Simulation summary

Ti$_{2}$Pd$_{2}$In [P4/mbm, No. 127] by r²SCAN => hyperbolic bandwidth 0.00 eV, chroma √(a*² + b*²) 5, CIE L* 81, a* (+ red, − green) 0.00, b* component in CIE L*a*b* color space 5, lowest plasma energy ħω_p over all polarisations 2.63 eV
Au$_{3}$Cd [I4/mmm, No. 139] by r²SCAN => hyperbolic bandwidth 0.00 eV, chroma √(a*² + b*²) 14, CIE L* 87, a* (+ red, − green) 4, b* component in CIE L*a*b* color space 14, lowest plasma energy ħω_p over all polarisations 6.58 eV
Na8PdBi7Sb2 [P4/mmm] by r2SCAN+rVV10 => hyperbolic bandwidth 1.53 eV, chroma √(a*² + b*²) 1, CIE L* 84, a* (+ red, − green) -1, b* component in CIE L*a*b* color space 1, lowest plasma energy ħω_p over all polarisations 1.21 eV
BaTl$_{2}$Se [P4/mmm, No. 123] by r2SCAN+rVV10 => hyperbolic bandwidth 1.23 eV, chroma √(a*² + b*²) 12, CIE L* 78, a* (+ red, − green) 10, b* component in CIE L*a*b* color space 7, lowest plasma energy ħω_p over all polarisations 0.36 eV
MgHgPb [F$\bar{4}$3m, No. 216] by r²SCAN => hyperbolic bandwidth 0.00 eV, chroma √(a*² + b*²) 9, CIE L* 89, a* (+ red, − green) -7, b* component in CIE L*a*b* color space 6, lowest plasma energy ħω_p over all polarisations 4.71 eV
CsTh$_{2}$Te$_{6}$ [Immm, No. 71] by r²SCAN => hyperbolic bandwidth 1.14 eV, chroma √(a*² + b*²) 5, CIE L* 62, a* (+ red, − green) 5, b* component in CIE L*a*b* color space -2, lowest plasma energy ħω_p over all polarisations 0.13 eV
Pd$_{2}$ZnAl [Fm$\bar{3}$m, No. 225] by r²SCAN => hyperbolic bandwidth 0.00 eV, chroma √(a*² + b*²) 30, CIE L* 84, a* (+ red, − green) 5, b* component in CIE L*a*b* color space 30, lowest plasma energy ħω_p over all polarisations 8.36 eV
B8 BeTe by r2SCAN+rVV10 => hyperbolic bandwidth 0.00 eV, chroma √(a*² + b*²) 14, CIE L* 79, a* (+ red, − green) -10, b* component in CIE L*a*b* color space 10, lowest plasma energy ħω_p over all polarisations 2.16 eV
LiNiAs [Pnma, No. 62] by r²SCAN => hyperbolic bandwidth 0.00 eV, chroma √(a*² + b*²) 8, CIE L* 78, a* (+ red, − green) 1, b* component in CIE L*a*b* color space 8, lowest plasma energy ħω_p over all polarisations 2.73 eV
SrNiSn$_{3}$ [I4mm, No. 107] by r²SCAN => hyperbolic bandwidth 0.00 eV, chroma √(a*² + b*²) 4, CIE L* 82, a* (+ red, − green) -2, b* component in CIE L*a*b* color space 4, lowest plasma energy ħω_p over all polarisations 3.79 eV
LuSbTe [P4/nmm, No. 129] by r2SCAN+rVV10 => hyperbolic bandwidth 0.68 eV, chroma √(a*² + b*²) 12, CIE L* 64, a* (+ red, − green) 10, b* component in CIE L*a*b* color space -6, lowest plasma energy ħω_p over all polarisations 1.16 eV
NbNiP [Pnma, No. 62] by r²SCAN => hyperbolic bandwidth 0.00 eV, chroma √(a*² + b*²) 1, CIE L* 76, a* (+ red, − green) 1, b* component in CIE L*a*b* color space 0.00, lowest plasma energy ħω_p over all polarisations 2.14 eV
NbW$_{2}$B$_{4}$ [Immm, No. 71] by r²SCAN => hyperbolic bandwidth 0.00 eV, chroma √(a*² + b*²) 8, CIE L* 86, a* (+ red, − green) -2, b* component in CIE L*a*b* color space 7, lowest plasma energy ħω_p over all polarisations 5.89 eV
CdIn4Sb4S [R3m] by r2SCAN+rVV10 => hyperbolic bandwidth 0.00 eV, chroma √(a*² + b*²) 5, CIE L* 70, a* (+ red, − green) 1, b* component in CIE L*a*b* color space 5, solar absorptance α$_{s}$ (flat surface) 63 %
MgAu$_{2}$Sn$_{2}$ [P$\bar{4}$m2, No. 115] by r²SCAN => hyperbolic bandwidth 0.00 eV, chroma √(a*² + b*²) 20, CIE L* 89, a* (+ red, − green) -3, b* component in CIE L*a*b* color space 20, lowest plasma energy ħω_p over all polarisations 5.89 eV
Ca2Cu [Pnma] by r²SCAN => hyperbolic bandwidth 0.00 eV, chroma √(a*² + b*²) 10, CIE L* 88, a* (+ red, − green) -2, b* component in CIE L*a*b* color space 10, lowest plasma energy ħω_p over all polarisations 3.25 eV
CdI2-type PdTe$_{2}$ by r²SCAN => hyperbolic bandwidth 0.00 eV, chroma √(a*² + b*²) 3, CIE L* 91, a* (+ red, − green) -1, b* component in CIE L*a*b* color space 3, lowest plasma energy ħω_p over all polarisations 5.28 eV
BaSn$_{4}$ [P6/mmm, No. 191] by r²SCAN => hyperbolic bandwidth 0.00 eV, chroma √(a*² + b*²) 1, CIE L* 86, a* (+ red, − green) 0.00, b* component in CIE L*a*b* color space 1, lowest plasma energy ħω_p over all polarisations 1.90 eV
Ca3PtN [Cmcm] by r2SCAN+rVV10 => hyperbolic bandwidth 0.00 eV, chroma √(a*² + b*²) 7, CIE L* 62, a* (+ red, − green) -4, b* component in CIE L*a*b* color space -6, lowest plasma energy ħω_p over all polarisations 2.42 eV
Nb2PdAl3 [P63/mmc] by r2SCAN+rVV10 => hyperbolic bandwidth 0.00 eV, chroma √(a*² + b*²) 2, CIE L* 78, a* (+ red, − green) -1, b* component in CIE L*a*b* color space 2, lowest plasma energy ħω_p over all polarisations 2.19 eV
MgPd2In [Fm-3m] by r²SCAN => hyperbolic bandwidth 0.00 eV, chroma √(a*² + b*²) 29, CIE L* 82, a* (+ red, − green) 6, b* component in CIE L*a*b* color space 29, lowest plasma energy ħω_p over all polarisations 8.02 eV
BaPtBi [P2$_{1}$3, No. 198] by r2SCAN+rVV10 => hyperbolic bandwidth 0.00 eV, chroma √(a*² + b*²) 4, CIE L* 68, a* (+ red, − green) 4, b* component in CIE L*a*b* color space 0.00, solar absorptance α$_{s}$ (flat surface) 55 %
BaNiP [P6$_{3}$/mmc, No. 194] by r2SCAN+rVV10 => hyperbolic bandwidth 0.30 eV, chroma √(a*² + b*²) 21, CIE L* 71, a* (+ red, − green) 10, b* component in CIE L*a*b* color space 18, lowest plasma energy ħω_p over all polarisations 1.44 eV
palladinite (PdO) by r²SCAN => hyperbolic bandwidth 0.00 eV, chroma √(a*² + b*²) 4, CIE L* 69, a* (+ red, − green) -3, b* component in CIE L*a*b* color space -3, solar absorptance α$_{s}$ (flat surface) 63 %
YC [C2/m, No. 12] by r2SCAN+rVV10 => hyperbolic bandwidth 0.00 eV, chroma √(a*² + b*²) 8, CIE L* 68, a* (+ red, − green) 6, b* component in CIE L*a*b* color space 5, lowest plasma energy ħω_p over all polarisations 2.55 eV
BaCd$_{3}$Ge$_{2}$ [P6/mmm, No. 191] by r²SCAN => hyperbolic bandwidth 0.00 eV, chroma √(a*² + b*²) 1, CIE L* 82, a* (+ red, − green) 1, b* component in CIE L*a*b* color space -1, lowest plasma energy ħω_p over all polarisations 4.57 eV
Y3InC [Pm-3m] by r2SCAN+rVV10 => hyperbolic bandwidth 0.00 eV, chroma √(a*² + b*²) 8, CIE L* 72, a* (+ red, − green) 4, b* component in CIE L*a*b* color space -7, solar absorptance α$_{s}$ (flat surface) 55 %
HfTa15O35 [Pm] by r²SCAN => hyperbolic bandwidth 0.07 eV, chroma √(a*² + b*²) 2, CIE L* 47, a* (+ red, − green) 1, b* component in CIE L*a*b* color space -1, lowest plasma energy ħω_p over all polarisations 0.00 eV
Li2PdGa [F-43m] by r²SCAN => hyperbolic bandwidth 0.00 eV, chroma √(a*² + b*²) 19, CIE L* 93, a* (+ red, − green) -4, b* component in CIE L*a*b* color space 19, lowest plasma energy ħω_p over all polarisations 7.59 eV
LuPdIn [P$\bar{6}$2m, No. 189] by r²SCAN => hyperbolic bandwidth 0.00 eV, chroma √(a*² + b*²) 2, CIE L* 77, a* (+ red, − green) 0.00, b* component in CIE L*a*b* color space 2, lowest plasma energy ħω_p over all polarisations 3.31 eV
In3NbMo2S6 [P-62m] by r²SCAN => hyperbolic bandwidth 0.90 eV, chroma √(a*² + b*²) 10, CIE L* 68, a* (+ red, − green) -2, b* component in CIE L*a*b* color space -9, lowest plasma energy ħω_p over all polarisations 1.62 eV
SrSb$_{2}$ [P2$_{1}$/m, No. 11] by r2SCAN+rVV10 => hyperbolic bandwidth 0.00 eV, chroma √(a*² + b*²) 4, CIE L* 74, a* (+ red, − green) 0.00, b* component in CIE L*a*b* color space -4, solar absorptance α$_{s}$ (flat surface) 52 %